As1 In4 P2 Sb1 (P3m1) (at 4 GPa) was studied in DFT (LDA) (remark: without LO-TO splitting), where its highest zone-center phonon frequency equals 344 cm⁻¹.
Mg1 O6 Sr5 (C2/m) was studied in DFT (PBEsol), where its elastic Debye temperature equals 447.9 K.